crystal & symmetry & case & method & remark & result & experiment \\
\hline
amorphous mixed oxide of indium, gallium and zinc in the atomic proportions 2:1:2 & - & In atom (bonded to 5 O; 3.84 Å from the defect) at an O vacancy holding two H (charge +2; as one H on metal and a hydroxyl; the missing O was bonded to 2 In and 2 Zn; nearest metals In at 2.2 Å, In at 2.6 Å, Zn at 2.7 Å, Zn at 3.0 Å and In at 3.8 Å) & HSE06 on r2SCAN geometries & such values missed their lab check, which had only other elements; a learned potential made the glass; the structure isn't a minimum in HSE06 & C_Q(¹¹⁵In) 124 MHz & - \\
Nb + Pt system (two neutral atoms in free space) & - & head-on impact, CM-frame energies, lowest electronic state obtained & scalar-relativistic CCSD(T) & not checked against measurements; lacks spin-orbit coupling, which matters here & distance of closest approach r0 at E = 1 eV 1.739 Å; distance of closest approach r0 at E = 3 eV 1.690 Å; distance of closest approach r0 at E = 10 eV 1.576 Å; distance of closest approach r0 at E = 30 eV 1.408 Å; distance of closest approach r0 at E = 100 eV 1.178 Å & - \\
a 6-atom W cluster on hydroxylated α-Al2O3(0001), with 15.3 bridging OH per nm² & - & lowest form found, unreacted with the surface & r2SCAN+rVV10 & this method missed its lab check; may include a change of the surface itself; rests on an intact structure that is metastable against reacting with the surface & detachment energy of one atom to an isolated adatom 4.88 eV & - \\
gas-phase reaction e + AlFI2 → AlI2 + F⁺ + 2e & - & - & CCSD(T)//ωB97X-D3(BJ) & not checked against measurements & Eth (thermochemical, 0 K) 23.84 eV & - \\
initially bare (100) surface of MgO after replacing 5.7 O per nm² with 2 Cl each & - & 1.41 nm² surface cell & RPBE//r2SCAN+rVV10 & a rebuilt layer, which a real surface needn't reach & vacuum potential energy step change from the unmodified surface, relative to the deep-slab potential 1.89 eV & - \\
amorphous In-Ga-Zn oxide (In:Ga:Zn = 3:1:1) & - & O atom (bonded to 3 In and 1 Ga; 2.90 Å from the defect) at interstitial H (charge -1; as a hydroxyl; nearest metals Ga at 2.3 Å, In at 2.5 Å, In at 2.5 Å, In at 2.8 Å and Ga at 2.9 Å) & HSE06 on r2SCAN geometries & such values missed their lab check; a learned potential made the glass; it may ionize in a larger cell; metals trap two of the electrons, and in HSE06 such forms are almost never as stable as charge +1; includes a lasting rearrangement of the glass; the sign means little, as η is near 1 & ¹⁷O NMR quadrupolar coupling parameter C_Q -1.39 MHz & - \\
zinc-blende InAs & F-43m & Si on As's site & DD-RSH-CAM & spin-orbit coupling matters here, and is left out; may be too deep; this method missed its lab check & acceptor level (0/1-) above Ev 0.25 eV; acceptor level (0/1-) below Ec 0.28 eV & InAs (F-43m): defect level above the valence band = 20 meV (for Si, acceptor, As site); InAs (zincblende, F-43m): defect level above the valence band = 0.02 eV (for Si, shallow acceptor) \\
Ni at the Σ5 (310)[001] symmetric tilt grain boundary in fcc Rh & - & substituting for Rh 1.8 Å from the boundary plane, one solute atom per 0.91 nm² & r²SCAN & this method missed its lab check & ΔE_seg (bulk Rh substitutional reference, negative = exothermic segregation) -0.16 eV & - \\
gaseous Ir(acac)(C4H6) & - & name: (acetylacetonato)(butadiene)iridium & binary-encounter-Bethe (BEB) theory on Hartree-Fock orbitals with an ωB97M-V threshold & not checked against measurements; Hartree-Fock's electronic state may differ from DFT's & kiz (Maxwellian, Te = 2 eV) 1.3e-15 m³/s; kiz (Maxwellian, Te = 3 eV) 7.9e-15 m³/s; kiz (Maxwellian, Te = 5 eV) 4.3e-14 m³/s; kiz (Maxwellian, Te = 10 eV) 2.1e-13 m³/s & - \\
gas-phase abstraction Al(CH3CH(CH3)O)(CH3)2 + CH3 → Al(CH3CH(CH3)O)(CH2)(CH3) + CH4 & - & - & transition-state theory with Eckart tunneling on ωB97M-V//ωB97X-D3(BJ) & - & base-10 logarithm of the limiting high-pressure rate constant k∞ in cm³ molecule⁻¹ s⁻¹ at 100 °C -19.7; base-10 logarithm of the limiting high-pressure rate constant k∞ in cm³ molecule⁻¹ s⁻¹ at 200 °C -18.6; base-10 logarithm of the limiting high-pressure rate constant k∞ in cm³ molecule⁻¹ s⁻¹ at 300 °C -17.8; base-10 logarithm of the limiting high-pressure rate constant k∞ in cm³ molecule⁻¹ s⁻¹ at 400 °C -17.1 & - \\
ionizing collision of an electron with a free RhI molecule yielding Rh + I⁺ + 2e & - & - & PBE0-D3(BJ)//ωB97X-D3(BJ) & not checked against measurements; includes a large, rough spin-orbit shift; a ground state's spin is unsure; an atom's spin-orbit lowering may be too small & Eth (thermochemical, 0 K) 13.03 eV & - \\
zinc-blende InP & - & Ca substituting for In, 1×10²⁰ cm⁻³ of defects in the -1 charge state, neglecting phonon-carrier scattering & r2SCAN + T-matrix and Boltzmann transport & this method missed its lab check on dopants that give free carriers; the defect's scattering is probably a little low & drop in κ_lat at T = 300 K 66 %; added lattice thermal resistivity Δ(1/κL) at 300 K 30 m K/kW & - \\
Pd3B & Pnma & relaxed using the r2SCAN functional, c the shortest axis and b the longest & PBEsol + Boltzmann transport with a constant mean free path & not checked against measurements & Δρ⊥/ρ0 (orbital, averaged over three axes, Bλ = 100 T·nm) 2.6 %; Δρ⊥/ρ0 (orbital, averaged over three axes, Bλ = 1000 T·nm) 46 %; longitudinal orbital magnetoresistance Δρ/ρ at Bℓ = 100 T nm, averaged over three axes 1.4 %; longitudinal orbital magnetoresistance Δρ/ρ at Bℓ = 1000 T nm, averaged over three axes 25 % & - \\
initially clean amorphous InGaZnO4 after adsorption of 7.7 HBr/nm² & - & 1.16 nm² surface cell & HSE06//r2SCAN+rVV10 & a rebuilt layer, which a real surface needn't reach; one patch of a glass that a learned potential made & vacuum potential energy step change from the unmodified surface, relative to the deep-slab potential 0.97 eV & - \\
substrate-free Hf0.5Zr0.5O2 film 8 cation layers thick, cut parallel to the (110) plane of the monoclinic P21/c crystal & - & alternating Hf and Zr planes, 2 H2O adsorbed per 38 Å² cell on each surface & r2SCAN+rVV10 & this method missed its lab check & surface energy (mean of both faces, relative to the crystal and free H2O at 0 K) 0.30 J/m2; adsorption energy per H2O relative to the bare film (negative if favorable) -1.797 eV & - \\
gaseous CuCl(PF3)⁺ & - & doublet, cation of: chloro(trifluorophosphine)copper & ωB97X-D3(BJ) & - & vibrational zero-point energy 0.319 eV; ω_min (harmonic) 10 cm⁻¹; highest harmonic vibrational frequency 1022 cm⁻¹ & - \\
Be-doped antipolar orthorhombic Pbca Hf0.5Zr0.5O2 with 6.25% Be on the cation sites and 3.12% charge-compensating O vacancies on the O sites & - & stress-free, Hf15Zr15Be2O62 SQS supercell, one configuration & r2SCAN+rVV10 & - & average Bader charge of Be 1.76 e; average Bader charge of Hf 2.73 e; average Bader charge of Zr 2.68 e; average Bader charge of O -1.36 e & - \\
SiO2 on Si(001) (model 3) & - & Si atom (bonded to 4 O at 1.53 to 1.69 Å; 1.5 Å from the defect's centre; 4.0 Å into the amorphous SiO2 from the interface) at an O dangling bond (backed by one Si) (charge -1; 5.5 Å into the amorphous SiO2 from the interface) in a stack & HSE06 ΔSCF & atoms' shifts narrowly missed their lab check; one small model of the interface; the frozen core made Si's shifts 12% too large in test molecules; includes this model's interface dipole & silicon 2p core-electron binding energy relative to its average inside the Si with the defect absent 1.03 eV & - \\
Al-terminated RuAl(100) with an adsorbed I atom & - & - & RPBE//rev-vdW-DF2 & the same calculation in rev-vdW-DF2 missed its lab check on binding energies & harmonic-oscillator adsorption free energy at 10 Pa, 200 °C -1.78 eV; harmonic-oscillator adsorption free energy at 10 Pa, 300 °C -1.57 eV; harmonic-oscillator adsorption free energy at 10 Pa, 400 °C -1.37 eV & - \\
bare (110) face of tungsten & - & reaction [C5H4N]* + Mo(NtBu)2(NMe2)2 → NMe2* + [C5H4N]Mo(NtBu)2(NMe2)* (Mo(NtBu)2(NMe2)2 = bis(tert-butylimido)bis(dimethylamido)molybdenum) at a full inhibitor layer of pyridine (bound by pyridine → C5H4N* + ½ H2; 4.7 per nm²), less one molecule per cell,, 1.48 nm² slab cell, gas phase at 10 Pa & transition-state theory on rev-vdW-DF2//r2SCAN+rVV10 & not checked against measurements; with estimated vibrations & activation energy for reaction out of the adsorbed state from the Arrhenius equation at 250 °C 2.87 eV; log k (base 10, k in s⁻¹) for the surface reaction from the adsorbed state at 250 °C -18.4; log10 of the back-reaction rate constant in s⁻¹ at 250 °C 3.7; log10 of the site-normalised forward rate (s⁻¹) at 250 °C, reverse step neglected -25.2 & - \\
cyclic fragment cyclo[CH(SiCl3)CHCHCHCH] on the Si-terminated IrSi(011) slab (cell axes b < a < c) & - & - & optB88-vdW//rev-vdW-DF2 & the same calculation in rev-vdW-DF2 missed its lab check on binding energies & harmonic-oscillator adsorption free energy at 10 Pa, 200 °C -0.19 eV; harmonic-oscillator adsorption free energy at 10 Pa, 300 °C 0.12 eV; harmonic-oscillator adsorption free energy at 10 Pa, 400 °C 0.43 eV & - \\
interstitial H defect in the near-interface region of a HfO2/SiO2/Si0.75Ge0.25(001) stack with the Si0.75Ge0.25 strained to match Si & - & depth 0.4 Å in Si0.75Ge0.25 from interface 4 between its lower (001) face and SiO2, coordinated by 2 Si at q = +1, by 1 Si at q = -1 & HSE & one site in one model & net spin magnetic moment in charge state +1 0.00 Bohr magnetons; minimum bond length at the H atom (H–Si bond), charge state +1 1.607 Å; atomic charge of H in the intrinsic atomic orbital basis, charge state +1 -0.15 e & - \\
amorphous silicon nitride with 20 at.% incorporated H (SiN:H, simulated as Si44N62H26) & - & one Ar atom & rev-vdW-DF2 on r2SCAN+rVV10 geometries & not checked against measurements; the glass is a bond-switching model & median permeation activation energy EP (5 cells, maximum along the most favorable pathway through the glass, measured from the free gas) 3.11 eV; median Ea for diffusion (highest transition state on the easiest route through the glass vs. the most stable site, n = 5 cells) 2.58 eV & - \\
AlBr2⁻ formation by electron attachment to gas-phase AlBr2I with loss of a neutral iodine atom & - & - & CCSD(T)//ωB97X-D3(BJ) & not checked against measurements & Eth (thermochemical, 0 K) 0.87 eV & - \\
splitting of the Si–N linkage of Si(OH)3-NH2 (a molecular model of silicon nitride) by a pair of HF molecules in aqueous media & - & 3 additional explicit water molecules, 1 M preassociated etchant, associative pathway & DLPNO-CCSD(T)/CBS//B3LYP-D4 plus ωB97M-V/SMD solvation & this method missed its lab check; ωB97M-V's Si-N barriers are far below those from measured etch rates & ΔG‡ at 25 °C (maximum rise in G from the reactants or any prior minimum) 16.4 kJ mol⁻¹; log10 k (Eyring, per bond, k in s⁻¹, 25 °C, 1 M preassociated etchant) 9.9 & - \\
α-AlF3(11-20) & - & reaction AlH* + F* + H2(g) → AlH2* + HF(g) at a top Al atom (originally bonded to 5 F), 1.39 nm² cell & r2SCAN+rVV10 & not checked against measurements & ligand uptake energy (negative = exothermic) 2.38 eV & - \\
(0001) face of beta-Si3N4 carrying 6.0 NH2 sites and 6.0 NH sites per nm² & - & band of the symmetric N-H stretch of weakly hydrogen-bonded NH2 bonded to Si (one mode per cell) at the reacting site after the step N-H* + SiMe2(NMe2)2 → N-SiMe(NMe2)2* + CH4, cell area 1.5 nm² & GGA-PBEsol & not checked against measurements; the product may have lower forms; rough, from few k-points & infrared intensity per cell, sum of the two in-plane polarizations 10 km/mol & - \\
a free-standing (010) film of 6 cation layers cut from antipolar orthorhombic (Pbca) ZrO2 & - & indexed on a 10.1 × 5.3 × 5.1 Å cell, at -3% biaxial strain, bare & r2SCAN+rVV10 & not checked against measurements; the k-mesh can miss a band edge & Eea relative to the bulk conduction-band edge (mean of both sides) 3.77 eV & - \\
decomposition of surface-bound CH2NCH2 to surface-bound CH2NCH and hydrogen adatom on Ir(111) & - & - & RPBE//rev-vdW-DF2 & - & reaction barrier measured from the adsorbed reactant 0.36 eV & - \\
hydrogen-passivated silicon (001) 2×1 surface at −1.5% strain parallel to the surface & - & reaction SiCl2(g) + H* → SiHCl2* (insertion in a surface bond) at a surface Si atom, 2.29 nm² surface cell & r2SCAN+rVV10 & not checked against measurements & adsorption energy before reaction (negative if bound) -0.59 eV; energy change on going from the separated reactants to the product -2.01 eV & - \\
gas-phase reaction Hf(CH3O)3Cp + B(OH)(OSiH3)2 → Hf(OB(OSiH3)2)(CH3O)2Cp + CH3OH & - & second reactant: a molecular model of boron's hydroxyl; surface modeled: silica & ωB97M-V//ωB97X-D3(BJ) & not checked against measurements; the saddle lies below the separated products & 298 K activation enthalpy for the singlet channel measured from the separated-reactant asymptote -25.5 kJ mol⁻¹ & - \\
gaseous [VH4]2 & - & - & r2SCAN-D4//PBE0-D3(BJ) & a species has a lower, rearranged form & E(BS singlet) − E(triplet) 43.7 kJ mol⁻¹ & - \\